Simulation summary

PdPtTe3 (space group R-3m) / r2SCAN, for the best-conducting or the mean polarisation / lowest plasmon energy for the most conductive or the average polarisation: 18.84 eV
K2Ti(OH)6 (space group R-3, rhombohedral) / DFT-r2SCAN / net spin moment: 0.0 Bohr magnetons per atom
LiLuPb (space group P63mc, hexagonal) / DFT-r2SCAN / net spin moment: 0.0 Bohr magnetons per atom
CsAc(CO3)2 (space group R-3m, rhombohedral) / DFT-r2SCAN / heat of formation: -2.3 eV/atom
TlTa2Te4 (space group R-3m) / r2SCAN+rVV10 / cell volume per atom: 29 Å³/atom
Sc2Mg5Sn2C (space group R-3m), wavelength: 532, thickness: 10 / PBEsol, for the best-conducting or the mean polarisation / lowest plasmon energy for the most conductive or the average polarisation: 12.45 eV
B2 YCd / r2SCAN, for the best-conducting or the mean polarisation (remark: above a zero of ε1 at 0.86 eV that is too damped to count) / lowest plasmon energy for the most conductive or the average polarisation: 12.18 eV
LaScH6 (space group R-3, rhombohedral) / r2SCANh / heat of formation: -0.5 eV/atom
HfNiSb (space group Pnma, orthorhombic) / r2SCAN, from the Fermi surface / directionally averaged Drude plasma energy: 2.99 eV
RhAsS (space group P213, cubic) / DFT-HSE06 / calculated direct band gap: 2.25 eV
B2O3 (boron oxide) (space group R3, rhombohedral) / DFT-r2SCAN / density: 1.83 g/cm³ / signed distance to the hull of all other phases (positive above): 46 meV per atom / E_coh per atom: 6.68 eV/atom [lab value: B2O3 (amorphous): density = 1.84 g/cm³ (commercial glass, from specific gravity); B2O3 (phase not stated): cohesive energy = 3145.7 kJ/mol (298.15 K, enthalpy of atomisation at 298 K)]
BaAu2 (space group P6/mmm, hexagonal) / DFT-r2SCAN / net spin moment: 0.0 Bohr magnetons per atom